First-principles data

At the DFT (r2SCAN) level, an O atom (bonded to 1 Ga and 2 Zn; 2.62 Å from the defect) at interstitial H (charge -1; as H on metal; nearest metals Zn at 1.7 Å, Zn at 1.9 Å, Zn at 2.1 Å, Ga at 2.7 Å and Zn at 2.7 Å) in InGaZnO4 (amorphous, low density, 5.53 g/cm³) (remark: such values missed their lab check; a learned potential made the glass; usually not the lowest form at this charge) shows a ¹⁷O QCC (C_Q) of 5.08 MHz and an electric field gradient asymmetry parameter of 0.32.